GaAlN2 (P4/mmm), (110) surface, 8.3 Å film / r2SCAN+SOC / surface energy per unit area 1.25 J/m²
Cs3CuO (P63/mmc) / MACE-MPA-0 (machine-learned potential) / E_form -0.48 eV atom⁻¹
MgCdHg3S5 (Imm2), silver-for-mercury substitution (AgHg) (site 3 of 3), 6.67% Ag substitution / revPBE+D3(BJ) / calculated width of the largest electronic gap close to EF 0.497 eV / calculated E_LUMO − E_HOMO 0.000 eV
In5AlN6 (P31m) / MACE-MPA-0+D3(BJ) (machine-learned potential) / average volume per atom 14.7 Å^3/atom
SrCa3O4 (R-3m) / SevenNet-l3i5 (machine-learned potential) / E_form -2.88 eV atom⁻¹
MgAl3 (P63/mmc) / DFT (PBEsol) / average volume per atom 17.6 Å^3/atom
Lu4IrCuZn2(10-10) (R-3m), film thickness 5.5 Å / DFT (PBEsol) / surface energy per unit area 1.51 J/m²
NbWMo2 (Cmm2) / DFT (PBE) (remark: without LO-TO splitting) / highest Γ-point phonon frequency 245 cm^-1
Ti2CrN3(010) (Immm), film thickness 8.4 Å / PW91 / density of states within about 0.2 eV of the Fermi energy 0.324 states/eV per atom / spin polarisation near the Fermi level -30.08 % / maximum spin magnetic moment on a single atom 2.869 Bohr magnetons
GaAl2AsP2 (Imm2) / DFT (PBE) / density ρ 3.318 g cm⁻³ / ⟨dNN⟩ 2.399 Å / cell length a 3.948 Å / b lattice parameter 11.84 Å / c 5.578 Å / average bond length from P to its 4 closest atoms 2.392 Å
SnGe4C(11-20) (P3m1), film thickness 5.8 Å / DFT (PBEsol) / density of states within about 0.2 eV of the Fermi energy 0.219 states/eV per atom
Sn3SiS8 (C2/m), two-dimensional crystal, 2 monolayers / rVV10 / electron affinity 5.49 eV